[r²SCAN] YNbO4 [P-4m2], at 15 gigapascals (remark: doubtful): average electron effective mass = 0.66 m0
[GGA-PBE] In3P2As [I-4m2]: average electron effective mass = 0.03 m0
[GGA-PBEsol] SnGeTiSiO8 [Imm2]: average electron effective mass = 1.41 m0
[MS2] Zn4SeTe3 [P-4m2]: average electron effective mass = 0.11 m0
[PBE+D3] Al8Se5S3 [P3m1]: average electron effective mass = 0.57 m0
[GGA-PBEsol] ordered As2Se1.5S1.5, 2D sheet, uniaxially strained by +4% along a shortest lattice vector: average electron effective mass = 0.92 m0
[r²SCAN] BiSbSe3 [Cc] (remark: doubtful: it relaxed to a cell whose proportions differ from the given one's by over 8%): average electron effective mass = 0.43 m0
[PW91+U] SrZnSn2O6 [R3]: average electron effective mass = 0.24 m0
[revTPSS] Rb3NbO8 [I-42m]: average electron effective mass = 2.56 m0
[GGA-PBEsol] GeSe, 2D sheet, uniaxially strained by +0.75% along a shortest lattice vector: average electron effective mass = 0.20 m0
[GGA-PBEsol] TaNbO5 [Pmn2_1]: average electron effective mass = 0.54 m0
[GGA-PBE] Li2CO3 [P6_3/m]: average electron effective mass = 1.25 m0
[GGA-PBEsol] Pb2SnTiO6 [Pmm2]: average electron effective mass = 0.60 m0
[revPBE] Pb3HfZrTiO9 [P3m1], +2% (0001) biaxial strain: average electron effective mass = 0.50 m0
[GGA-PBE] ZrSiO4 [C2]: average electron effective mass = 0.81 m0
[GGA-PBE] Bi2Se2Te, 2D sheet: average electron effective mass = 0.10 m0